First-principles data

formula	symmetry	functional	perceptual lightness L*	a*	yellowness (b*)	colour coordinate C* (CIELAB)
PrPt2	Fd-3m	DFT-r2SCAN	82	-1	3	4
CaAl2	Imma	DFT-r2SCAN	82	-2	-1	3
CuIn	Cmcm	DFT-r2SCAN	88	-2	-2	2
LaMgCuGa₂	I-4m2	DFT-r2SCAN	76	3	0.00	3
Sc₅HfN₅	C2/m	DFT-r2SCAN	63	4	28	28
Zr₁₀GeBi₆	P-31m	DFT-r2SCAN	75	1	4	4
ScMg8Au6	R-3	DFT-r2SCAN	83	-3	-3	4
YMgAu₄Ga₂	R-3m	DFT-r2SCAN	85	6	10	12
La₃Ru	Pnma	DFT-r2SCAN	81	-1	2	2
ScHfAl	I4mm	DFT-r2SCAN	79	3	4	5
Sc3Ir4P4	Immm	DFT-r2SCAN	72	-2	-4	4
ordered NiIn₀.₅Ga₀.₅	P4/mmm	DFT-r2SCAN	75	-3	10	10
NbMnRhGa	F-43m	DFT-r2SCAN	79	1	3	3
TaCoB₃	Cmcm	DFT-r2SCAN	79	1	5	5
Mg₃Ni₂Rh	P-3m1	DFT-r2SCAN	81	3	10	11
CuTa₂Te₄	Pm	DFT-r2SCAN	65	-1	-3	3
CoNiZnAl	P4mm	DFT-r2SCAN	78	2	7	7
Sr₄CuAg₃	Pmm2	DFT-r2SCAN	83	2	4	5
ScIrGa₄Al	P4/mmm	DFT-r2SCAN	79	-1	6	6
Pd₂AgSn₈	C2/m	DFT-r2SCAN	87	1	1	1
Ba₂SrAg₆	P6/mmm	DFT-r2SCAN	82	-3	5	6
AgIn₈Ga₂	Immm	DFT-r2SCAN	96	0.00	0.00	1
Ni5CuB2	Immm	DFT-r2SCAN	78	1	4	4
Ba₄Ga₅	P6₃/mmc	DFT-r2SCAN	78	2	5	5